First-principles data

## monoclinic Ta₂N₃Cl (C2/m)
r²SCAN results
G-modulus: 48 GPa
Young modulus: 124 GPa

## Fm3̄m Au(100) grown on P4₂/mnm MnO₂(100)
r2SCAN+rVV10 results
remark: this method failed a lab check: work of separation
work of separation: 1.24 J m⁻²